First-principles data

DFT (r2SCAN) predicts that orthorhombic Ga4Au4Sc3 (space group Immm) has an average atomic basin volume of scandium from Bader analysis of 11.5 Å³, an average atomic basin volume of gold from Bader analysis of 23.7 Å³ and an average atomic basin volume of gallium from Bader analysis of 17.5 Å³.